Within DFT (PBEsol), Bi1 Cs1 S2 (space group R3m) is found to have a Debye temperature (elastic) of 205.2 K. As1 Cs2 In1 (space group Amm2) was studied in DFT (PBEsol), where its Debye temperature (elastic) equals 94.91 K. Within DFT (PBEsol), B2 Cs1 Nb1 O6 (space group R-3m) is found to have a Debye temperature (elastic) of 414.2 K. Within DFT (PBEsol), Al1 Ga3 N2 P2 (space group Cmm2) is found to have a Debye temperature (elastic) of 510.2 K.